crystal; space group; system; functional; result; observed
V48Ga15BC15O; P1, no. 1; -; r²SCAN; "maximum on-site magnetic moment 0.31 μB; μ_0M_s 0.00 T; magnitude of the spin polarization at the Fermi level 1 %"; -
sodium palladium titanium oxide (Na2PdTiO4); I4/mmm, no. 139; -; r2SCAN+U; volume 12 A^3/atom; -
Li4Sr3Si2N6; C2/m, no. 12; -; r²SCAN; total magnetic moment per atom 0.0 μB per atom; -
Ac3Ni4Rh2B6C3; I4/mmm, no. 139; -; r²SCAN; formation energy per atom -0.4 eV atom⁻¹; -
GdAg24InAl6F48; P1, no. 1; -; r²SCAN; "modulus of rigidity 11 GPa; modulus of elasticity in tension 30 GPa"; -
kyanite (Al2SiO5); P-1, no. 2; -; r²SCAN; "theoretical density 3.67 g cm⁻³; decomposition energy (negative if stable) -6 meV per atom; cohesive energy of the solid 6.46 eV atom⁻¹"; density = 3.6 g/cm³ (kyanite, specific gravity)
nickel indium selenide (NiIn8Se6); Pnnm, no. 58; (010) surface plane, spin-restricted; r2SCAN+rVV10; electron work function 4.5 eV; -
TaPt12Sn3; R-3m; (0001) surface; the study of adsorption in HSE06+D4 (starting from r2SCAN's structures); "HSE06+D4 adsorption energy of hydrogen -1.00 eV; HSE06+D4 adsorption energy of sulfur -1.56 eV; hydrogen adsorption energy minus sulfur adsorption energy using HSE06 with the D4 dispersion correction 0.56 eV"; -
Ca-Zn compound Ca3Zn4; Immm, no. 71; (001) surface plane; RPBE; RPBE-calculated nitrogen adsorption energy ΔE_N* -0.30 eV; -
barium indium nitride (Ba3In2N4); C2/c, no. 15; compare: mixture; RPBE; RPBE band gap 1.00 eV; -
Sr2GeO4; Fd-3m, no. 227; -; r²SCAN; incompressibility 120 GPa; -
Cu2Ga2TeSe3; C2, no. 5; (11-1) surface plane; r²SCAN; surface formation energy 0.4 J/m²; -
Co3GeAs2; P-62m; -; r²SCAN; total magnetic moment per atom 0.0 μB per atom; -
LiTa4Se8; C2/m; -; r2SCAN+rVV10; total magnetic moment per atom 0.0 μB per atom; -
Fe7Ni8Si8; F-43m; -; r²SCAN; incompressibility 156 GPa; -
copper vanadium oxide (CuV2O6); C2/c, no. 15; (101) surface plane; r²SCAN; ionization energy 8.1 eV; -